DFT results

- trigonal CrScI6 in #162: r2SCAN+U+rVV10 density-of-states mass of conduction electrons 14 mₑ, N_C (300 K) 1.3e+21 per cm³, energy of the next same-spin conduction band above the lowest conduction band 0.00 eV, valence-band hole effective mass 1.3 mₑ, density-of-states mass m_d* for holes 2.0 mₑ, effective valence band density of states (300 K) 6.8e+19 per cm³
- monoclinic FeCoLa2Sr2O8 in #6: r2SCAN+U density-of-states mass of conduction electrons 4.8 mₑ, N_C (300 K) 2.7e+20 per cm³, energy of the next same-spin conduction band above the lowest conduction band 1.07 eV, valence-band hole effective mass 3.2 mₑ, density-of-states mass m_d* for holes 3.5 mₑ, effective valence band density of states (300 K) 1.6e+20 per cm³
- triclinic GaInZnSeS3 in #1: DFT (r2SCAN) density-of-states mass of conduction electrons 0.22 mₑ, N_C (300 K) 2.6e+18 per cm³, energy of the next conduction band above the lowest one 1.35 eV, valence-band hole effective mass 1.0 mₑ, density-of-states mass m_d* for holes 2.1 mₑ, effective valence band density of states (300 K) 7.4e+19 per cm³
- monoclinic Ce2Br5Cl in #6: r2SCAN+U density-of-states mass of conduction electrons 31 mₑ, N_C (300 K) 4.3e+21 per cm³, energy of the next same-spin conduction band above the lowest conduction band 0.00 eV, spin splitting between the conduction band edges 0.89 eV, valence-band hole effective mass 31 mₑ, density-of-states mass m_d* for holes 19 mₑ
- BaLaAs2Se6 in P21/c: r2SCAN+rVV10 density-of-states mass of conduction electrons 1.6 mₑ, N_C (300 K) 5.1e+19 per cm³, energy of the next conduction band above the lowest one 0.00 eV, valence-band hole effective mass 1.3 mₑ, density-of-states mass m_d* for holes 1.7 mₑ, effective valence band density of states (300 K) 5.7e+19 per cm³
- C14H13N5O5 in P-1: r2SCAN+rVV10 density-of-states mass of conduction electrons 8.4 mₑ, N_C (300 K) 6.1e+20 per cm³, energy of the next conduction band above the lowest one 0.00 eV, valence-band hole effective mass 3.0 mₑ, density-of-states mass m_d* for holes 5.0 mₑ, effective valence band density of states (300 K) 2.8e+20 per cm³
- rhombohedral NdSI (neodymium sulfide iodide) in #166: r2SCAN+rVV10 density-of-states mass of conduction electrons 3.7 mₑ, N_C (300 K) 1.8e+20 per cm³, energy of the next conduction band above the lowest one 0.65 eV, valence-band hole effective mass 0.92 mₑ, density-of-states mass m_d* for holes 0.91 mₑ, effective valence band density of states (300 K) 2.2e+19 per cm³
- rhombohedral Pd2RbS3 in #166: DFT (r2SCAN) density-of-states mass of conduction electrons 1.2 mₑ, N_C (300 K) 3.4e+19 per cm³, energy of the next conduction band above the lowest one 0.46 eV, valence-band hole effective mass 3.0 mₑ, density-of-states mass m_d* for holes 9.6 mₑ, effective valence band density of states (300 K) 7.5e+20 per cm³
- SnGe2Se3 in P3m1: r2SCAN+rVV10 density-of-states mass of conduction electrons 0.88 mₑ, N_C (300 K) 2.1e+19 per cm³, energy of the next conduction band above the lowest one 0.78 eV, valence-band hole effective mass 0.26 mₑ, density-of-states mass m_d* for holes 1.2 mₑ, effective valence band density of states (300 K) 3.3e+19 per cm³
- rhombohedral FeNaO3 in #148: r2SCAN+U density-of-states mass of conduction electrons 13 mₑ, N_C (300 K) 1.1e+21 per cm³, energy of the next same-spin conduction band above the lowest conduction band 0.16 eV, valence-band hole effective mass 3.0 mₑ, density-of-states mass m_d* for holes 8.6 mₑ, effective valence band density of states (300 K) 6.3e+20 per cm³
- tetragonal Sr5As2OS in #123: r2SCAN+rVV10 density-of-states mass of conduction electrons 0.39 mₑ, N_C (300 K) 6.1e+18 per cm³, energy of the next conduction band above the lowest one 0.38 eV, valence-band hole effective mass 0.45 mₑ, density-of-states mass m_d* for holes 1.1 mₑ, effective valence band density of states (300 K) 3e+19 per cm³
- Pb3V2O8 in R-3m: DFT (r2SCAN) density-of-states mass of conduction electrons 12 mₑ, N_C (300 K) 1e+21 per cm³, energy of the next conduction band above the lowest one 0.00 eV, valence-band hole effective mass 2.0 mₑ, density-of-states mass m_d* for holes 7.3 mₑ, effective valence band density of states (300 K) 5e+20 per cm³
- orthorhombic Ba2PaS5H in #36: r2SCAN+rVV10 density-of-states mass of conduction electrons 15 mₑ, N_C (300 K) 1.4e+21 per cm³, energy of the next conduction band above the lowest one 0.00 eV, valence-band hole effective mass 2.4 mₑ, density-of-states mass m_d* for holes 2.3 mₑ, effective valence band density of states (300 K) 8.6e+19 per cm³
- monoclinic NiGeSe3 in #12: r2SCAN+rVV10 density-of-states mass of conduction electrons 1.1 mₑ, N_C (300 K) 2.9e+19 per cm³, energy of the next conduction band above the lowest one 0.13 eV, valence-band hole effective mass 1.5 mₑ, density-of-states mass m_d* for holes 1.9 mₑ, effective valence band density of states (300 K) 6.7e+19 per cm³
- K2NaOCl in Amm2: r2SCAN+rVV10 density-of-states mass of conduction electrons 0.43 mₑ, N_C (300 K) 7e+18 per cm³, energy of the next conduction band above the lowest one 2.25 eV, valence-band hole effective mass 2.1 mₑ, density-of-states mass m_d* for holes 12 mₑ, effective valence band density of states (300 K) 1e+21 per cm³
- tetragonal MoPd2O6 in #136: DFT (r2SCAN) density-of-states mass of conduction electrons 1.4 mₑ, N_C (300 K) 4.3e+19 per cm³, energy of the next same-spin conduction band above the lowest conduction band 0.20 eV, valence-band hole effective mass 2.1 mₑ, density-of-states mass m_d* for holes 7.2 mₑ, effective valence band density of states (300 K) 4.9e+20 per cm³